Simulation summary

Calculations on a native Si interstitial ($\mathrm{Si_{i}}$) in lanthanum disilicide in #141 with DFT-r2SCAN (remark: this method missed its lab check on diffusion in compounds; a lower path may exist) yield an activation energy for basal migration, measured from the lowest-lying metastable configuration on the path of 0.16 eV and an E$_m$ (∥ c) from the lowest metastable minimum on the path of 0.13 eV.